Simulation summary

- film of crystalline CdMo on a-ZrO2, with 7 interfacial O atoms per nm²: DFT (r2SCAN) (remark: a learned potential made the glass) work function of the separated electrode 4.884 eV, unrelaxed work of separation 2.215 J m-2
- film of crystalline Hf3ZrC4 on a-HfSiO4, with 4.5 interfacial O atoms per nm²: DFT (r2SCAN) (remark: a learned potential made the glass) work function of the separated electrode 4.511 eV
- Pt3Mo on amorphous ZrO2: DFT (r2SCAN) (remark: a learned potential made the glass) work function of the separated electrode 4.898 eV, unrelaxed work of separation 2.240 J m-2
- film of crystalline CuMo on a-ZrO2: DFT (r2SCAN) (remark: a learned potential made the glass) work function of the separated electrode 4.256 eV, unrelaxed work of separation 2.307 J m-2
- film of crystalline W3ZrN4 on a-ZrO2, with 2 interfacial O atoms per nm²: DFT (r2SCAN) (remark: a learned potential made the glass) work function of the separated electrode 4.980 eV, unrelaxed work of separation 4.046 J m-2
- film of crystalline Zr3MoC4 on a-ZrO2, with 7 interfacial O atoms per nm²: DFT (r2SCAN) (remark: a learned potential made the glass) work function of the separated electrode 5.091 eV
- film of Mo3Au on a-ZrO2: DFT (r2SCAN) (remark: a learned potential made the glass) work function of the separated electrode 4.271 eV, unrelaxed work of separation 1.839 J m-2
- film of largely disordered Ir3Ba on a-ZrO2, with 7 interfacial O atoms per nm²: DFT (r2SCAN) (remark: a learned potential made the glass) work function of the separated electrode 2.791 eV